{"compound": "CuNCO", "space_group": "Cmcm", "method": "r2SCAN+D3(BJ)", "average electron effective mass [m₀]": 0.56}
{"compound": "YHBrI", "space_group": "R3m", "method": "r2SCAN+D3(BJ)", "average electron effective mass [m₀]": 1.04}